| compound | symmetry | system | method | result |
|---|---|---|---|---|
| B2 PtAl | No. 221 | - | MEAM (force field) | mean atomic volume 14 Å3/atom |
| TaW₅Mo₄(110) surface | No. 123 | 6.7 Å thick film | rev-vdW-DF2 | near-Fermi-level density of states (DOS, window half-width ≈ 0.2 eV) 0.997 states/eV per atom |
| Y₂CoNi₃As₄ | No. 21 | iron dopant on a nickel site (Fe(Ni)) (5-fold site), 1 in every 9 substituted | PET-OMat-S (machine-learned potential) | substitutional energy 0.6 eV |
| Nb₃AlC | No. 63 | - | PBEsol | near-Fermi-level density of states (DOS, window half-width ≈ 0.4 eV) 0.465 states/eV per atom |